Calculated properties

rearranged form of bare monoclinic HfO2(001), then modified (added HCl: 0.9 per nm²), recoil ejection of H from the surface, outermost H atom with 1 H-O bond to the surface, 5.566 eV recoil along the outward surface normal, 1.06 nm² cell, 0 K, single trajectory | r2SCAN molecular dynamics | kinetic energy of the hydrogen atom's motion normal to the surface at 1.82 fs into the trajectory: 3.04 eV | kinetic energy of the hydrogen atom's motion normal to the surface at 4.69 fs into the trajectory: 0.92 eV | kinetic energy of the hydrogen atom's motion normal to the surface at 9.85 fs into the trajectory: 0.31 eV | kinetic energy of the hydrogen atom's motion normal to the surface at 17.45 fs into the trajectory: 0.21 eV
initially bare Si(100), with buckled dimers (p(2×2)), then modified (added HBr: 6.8 per nm²), recoil ejection of H from the surface, kick along the outward normal to the H atom, which has 1 H-Si bond to the surface and lies 1.61 Å below the highest atom, 1.18 nm² cell at 0 K, one trajectory after a recoil of 4.032 eV | r2SCAN molecular dynamics | kinetic energy of the hydrogen atom's motion normal to the surface at 1.96 fs into the trajectory: 3.74 eV | kinetic energy of the hydrogen atom's motion normal to the surface at 4.07 fs into the trajectory: 2.87 eV | kinetic energy of the hydrogen atom's motion normal to the surface at 6.18 fs into the trajectory: 1.68 eV | kinetic energy of the hydrogen atom's motion normal to the surface at 9.93 fs into the trajectory: 0.56 eV | kinetic energy of the hydrogen atom's motion normal to the surface at 16.17 fs into the trajectory: 0.25 eV | kinetic energy of the hydrogen atom's motion normal to the surface at 24.35 fs into the trajectory: 0.22 eV